[DFT (r2SCAN)] m-phase ZrO2 (P21/c) with a tin content of 12.5% of all cations, unstressed, disorder represented by a single Zr28Sn4O64 quasirandom cell (remark: not checked against measurements): energy referenced to the polar Pca21 structure = -39.1 meV per formula unit
[BEEF-vdW on rev-vdW-DF2 geometries] clean W(110) single-crystal surface, ordered monolayer of the thiol C4H10S (R-SH → RS* + ½ H2, R = butyl), areal density 4.72 nm⁻², 1-molecule supercell (remark: not checked against measurements): average reaction energy per adsorbate (uncoated surface and gas as reference, negative = favourable) = -2.27 eV, surface work function prior to functionalisation = 5.07 eV
[ωB97X-D3(BJ) (ωB97X-V for some structures)] product complex for the gas-phase ligand-exchange reaction WOF4 + Al(CH3)3 → WO(CH3)F3 + Al(CH3)2F, singlet state: entropy change from the isolated reactants at 298 K and 1 bar = -172.6 J/(mol K)
[DFT (r2SCAN)] amorphous multicomponent oxide with In, Ga and Zn cations in a mole ratio of 4:2:3, interstitial H (charge +1) (remark: not checked against measurements; a learned potential made the glass; without the cell's charged background, about 0.2 eV higher per unit of positive charge; with the core hole its sign may differ; some sites aren't minima in HSE06; some sites include a lasting rearrangement of the glass): initial-state O 1s ⟨EB(with defect) − EB(without defect)⟩ over the same non-OH O atoms within 4 Å of the defect (average of 23 sites) = 0.09 eV, initial-state ΔEB(O 1s) (mean for non-hydroxyl O within 4 Å of the defect, referenced to the same atoms in the defect-free cell, lowest of 23 sites) = -0.10 eV, initial-state O 1s BE shift (avg. over non-OH O within 4 Å of the defect vs. same atoms without it, max. of 23 sites) = 0.22 eV
[HSE06 on r2SCAN+rVV10 geometries] bilayer of WSSe (S-W-Se from the bottom) on MoSSe (S-Mo-Se from the bottom) in AbA CaC stacking, site letters run upward, cations lowercase and anions uppercase, layers constrained to equal in-plane lattice constants (remark: not checked against measurements): calculated energy band gap = 1.5 eV
[ωB97M-V//ωB97X-D3(BJ)] gas-phase dissociation Rh(acac)(chd) → Rh(chd) + acac, acac: acetylacetonato, chd: 1,3-cyclohexadiene (remark: not checked against measurements): energy required to break the bond at T = 0 K = 4.41 eV
[PBEsol (partly with r2SCAN force constants) + T-matrix and Boltzmann transport] 3C-SiC (space group F-43m), Ni on Si's site, charge -1, 3 unpaired electrons, no free-carrier scattering, 1e20 defects/cm³, 300 K, relaxation-time approximation (remark: the same calculation in r2SCAN missed its lab check on dopants that give free carriers; the defect's scattering is probably a little low; leaves out scattering by the defect's spin or reorientation; may not be converged in the phonon mesh; from a small supercell, whose images affect the defect strongly): phonon frequency at 50% cumulative lattice thermal conductivity = 2.9 THz, phonon mean free path at 50% cumulative thermal conductivity = 970 nm
[DFT (r2SCAN)] a-GaZnO (Ga:Zn = 1:1), O atom (bonded to 1 Ga and 2 Zn at 1.81 to 1.99 Å), quenched, defect-free, sample ID 2 (remark: such values missed their lab check; a learned potential made the glass): ¹⁷O C_Q = 4.82 MHz, asymmetry parameter of the nuclear quadrupole interaction = 0.80
[DFT (r2SCAN)] InGaZnO4 in the amorphous state, O atom (bonded to 1 In and 2 Ga; 3.29 Å from the defect) at interstitial H (charge +1; as a hydroxyl; nearest metals Zn at 2.2 Å, Ga at 2.4 Å, In at 2.7 Å, Ga at 2.8 Å and In at 2.9 Å) (remark: not checked against measurements; a learned potential made the glass; without the cell's charged background, about 0.2 eV higher per unit of positive charge; with the core hole its sign may differ): O 1s BE shift (initial state only) vs. mean O BE of the defect-free film = 0.36 eV, defect-induced initial-state shift in the O 1s binding energy of the same atom = 0.07 eV
[DFT (r2SCAN)] amorphous In-Ga oxide (In:Ga = 2:1), O atom (bonded to 2 In and 1 Ga; 2.21 Å from the defect) at an O vacancy (charge 0; the missing O was bonded to 2 In and 1 Ga; nearest metals In at 1.5 Å, In at 1.8 Å, Ga at 1.9 Å, Ga at 3.5 Å and In at 3.6 Å) (remark: not checked against measurements; a learned potential made the glass; with the core hole its sign may differ): O 1s BE shift (initial state only) vs. mean O BE of the defect-free film = -0.10 eV, defect-induced initial-state shift in the O 1s binding energy of the same atom = 0.04 eV
[r2SCAN on r2SCAN+rVV10 geometries] bare RuAl(110), O atom (bonded to Al and 2 Ru of the surface) of reacted N2O (split into N2 (on Ru) and O (on Al and Ru)), coverage 1.00 per nm² (remark: other products may be lower): Bader charge on O in the ground state = -1.16 e, final-state Bader charge of O, including the core-hole charge = -0.80 e, core-hole-induced increase in the adsorbate's Bader electron count (overestimates CT) = 0.65
[CCSD(T)//ωB97X-D3(BJ)] removal of one hydrogen atom from an isolated IrHCl molecule to leave IrCl (remark: not checked against measurements): energy required to break the bond at T = 0 K = 2.93 eV